Simulation summary

Hf4Al3 in P6/mmm, with +3% equibiaxial strain applied parallel to (0001)
functional: DFT-PBEsol
density of states N(E) averaged over approximately EF ± 0.4 eV: 0.514 states/eV per atom

SrSiV2O8 in P-3
functional: GAM
formation energy: -2.26 eV/atom